Computed values

Hg2GeBi4 (P2_1/m)
functional: r2SCAN+rVV10
mean atomic volume: 31.4 Å3/atom

Mg2Fe2Tc2O9 (P-3c1)
functional: r2SCAN
mean atomic volume: 10.4 Å3/atom

TiWO5 (P4/nmm)
functional: r2SCAN+rVV10
mean atomic volume: 13.4 Å3/atom

Au2CSe (P1)
functional: r2SCAN+rVV10
mean atomic volume: 18.2 Å3/atom

AsTeS (P-1)
functional: optB86b-vdW
mean atomic volume: 27.1 Å3/atom

BeMo2O4 (Fd-3m)
functional: r2SCAN+U
mean atomic volume: 10.8 Å3/atom

MgNiAl5 (I4/mmm)
functional: r2SCAN
mean atomic volume: 16.2 Å3/atom

Ru2N2F3 (C2/c)
functional: r2SCAN+rVV10
mean atomic volume: 11.0 Å3/atom